{"compound": "CoS2Ti", "space_group": "P-31m", "method": "r²SCAN+rVV10", "remark": "doubtful: the cell and its end members may not have kept one structure", "mixing energy relative to TiS and CoS in the P63/mmc structure [meV atom⁻¹]": -98.69}